Within r2SCAN+rVV10, trigonal HfNa2Se3 (P-31m) (anion: Se) is found to have an energy of hydrolysis to H2Se of -0.36 eV per H₂O.